amorphous SiCN:H dielectric whose H atomic fraction is 39% (represented by Si36N22C28H54), reaction Si-H + H2 → Si-H + H2 of one molecule with one Si-H bond, at one 1.46 Å bond picked for a low product, with the attacked Si bonded to 1 H and 3 N, and the leaving H to 1 Si; r2SCAN+rVV10 (remark: the glass is a bond-switching model; other bonds change too); zero-point correction to the transition-state energy (relative to the free gas and the empty glass) 0.09 eV
bare Ru(0001) facet, reaction Me* + H* → CH4 (ligand's removal by adsorbed hydrogen; following CH4 → Me* + H*), 1.01 nm² cell; r2SCAN+rVV10; H-C distance at the transition state (a bond that the reaction forms) 1.55 Å; H-Ru distance at the transition state (a bond that the reaction breaks, shortest of 3) 2.25 Å; H-Ru distance at the transition state (a bond that the reaction breaks, longest of 3) 3.77 Å; C-Ru distance at the transition state (a bond that the reaction breaks, shortest of 3) 2.27 Å; C-Ru distance at the transition state (a bond that the reaction breaks, longest of 3) 3.61 Å; lower bound on the transition state's imaginary frequency 1007 cm-1